Computed values

DFT-HSE06 predicts that orthorhombic Au5AgPtCd (space group Immm, orthorhombic) has a K0 of 141 GPa.